crystal & system & theory & remark & result \\
\hline
amorphous Ga-Zn mixed oxide with a molar Ga-to-Zn ratio of 1:5 & Zn atom (bonded to 3 O; to 4 O without the defect; 2.71 Å from the defect) at an O vacancy (charge +2; the missing O was bonded to 1 Ga and 3 Zn; nearest metals Ga at 2.0 Å, Zn at 2.1 Å, Zn at 2.6 Å, Zn at 2.7 Å and Ga at 3.2 Å) & r²SCAN & such values missed their lab check; a learned potential made the glass & electric quadrupole interaction constant C_Q(⁶⁷Zn) 46.1 MHz; quadrupole asymmetry parameter η 0.23 \\
amorphous In-Ga-Zn oxide (In:Ga:Zn = 1:1:4) & Zn atom (bonded to 4 O; 3.74 Å from the defect) at interstitial H (charge -1; as a hydroxyl; nearest metals Zn at 2.3 Å, Zn at 2.7 Å, Zn at 2.7 Å, Ga at 2.8 Å and In at 2.8 Å) & HSE06 on r²SCAN geometries & such values missed their lab check; a learned potential made the glass; metals trap two of the electrons, and in HSE06 such forms are almost never as stable as charge +1; includes a lasting rearrangement of the glass & electric quadrupole interaction constant C_Q(⁶⁷Zn) -13.8 MHz \\
amorphous In-Zn mixed oxide with a molar In-to-Zn ratio of 1:5 & Zn atom (bonded to 4 O; 3.25 Å from the defect) at an O vacancy (charge +2; the missing O was bonded to 1 In and 3 Zn; nearest metals Zn at 1.7 Å, Zn at 1.9 Å, Zn at 2.5 Å, In at 2.7 Å and Zn at 3.3 Å) & r²SCAN & such values missed their lab check; a learned potential made the glass; includes a lasting rearrangement of the glass & electric quadrupole interaction constant C_Q(⁶⁷Zn) 14.7 MHz; quadrupole asymmetry parameter η 0.30 \\
amorphous Ga-Zn mixed oxide with a molar Ga-to-Zn ratio of 1:2 & Zn atom (bonded to 4 O; 2.72 Å from the defect) at interstitial H (charge -1; as H on metal; nearest metals Zn at 1.6 Å, Zn at 1.7 Å, Zn at 2.0 Å, Zn at 2.7 Å and Zn at 3.4 Å) & r²SCAN & such values missed their lab check; a learned potential made the glass; usually not the lowest form at this charge & electric quadrupole interaction constant C_Q(⁶⁷Zn) -33.2 MHz; quadrupole asymmetry parameter η 0.86 \\
amorphous In-Zn mixed oxide with a molar In-to-Zn ratio of 1:3 & Zn atom (bonded to 4 O at 1.92 to 2.07 Å), pristine, quenched model 6 & r²SCAN with semicore states & such values missed their lab check; a learned potential made the glass & electric quadrupole interaction constant C_Q(⁶⁷Zn) -22.8 MHz \\
amorphous Ga-Zn mixed oxide with a molar Ga-to-Zn ratio of 1:1 & Zn atom (bonded to 3 O; to 4 O without the defect; 1.69 Å from the defect) at an O vacancy with one H 2.4 Å away (charge -1; as H on metal; the missing O was bonded to 1 Ga and 2 Zn; the metals nearest to the vacant site are Ga at 1.4 Å, Zn at 1.6 Å, Zn at 1.7 Å, Ga at 3.3 Å and Ga at 3.4 Å) & r²SCAN & such values missed their lab check; a learned potential made the glass; metals trap two of the electrons & electric quadrupole interaction constant C_Q(⁶⁷Zn) -18.4 MHz; quadrupole asymmetry parameter η 0.64 \\
amorphous 1:2:1 indium-gallium-zinc oxide & Zn atom (bonded to 4 O; 3.12 Å from the defect) at an O vacancy with one H 3.9 Å away (charge -1; as H on metal; the missing O was bonded to 1 In and 2 Ga; the metals nearest to the vacant site are In at 1.4 Å, Ga at 1.7 Å, Zn at 2.2 Å, Ga at 2.8 Å and Zn at 3.6 Å) & LAK on r²SCAN geometries & such values missed their lab check; a learned potential made the glass; metals trap two of the electrons, and in HSE06 such forms are almost never as stable as charge +1 & electric quadrupole interaction constant C_Q(⁶⁷Zn) 13.7 MHz \\
amorphous In-Zn oxide (In:Zn = 5:1) & Zn atom (bonded to 5 O; 3.66 Å from the defect) at interstitial H (charge -1; as H on metal; nearest metals In at 1.8 Å, In at 2.1 Å, In at 2.8 Å, In at 3.1 Å and In at 3.2 Å) & HSE06 on r²SCAN geometries & such values missed their lab check; a learned potential made the glass; usually not the lowest form at this charge; the sign means little, as η is near 1 & electric quadrupole interaction constant C_Q(⁶⁷Zn) 15.8 MHz \\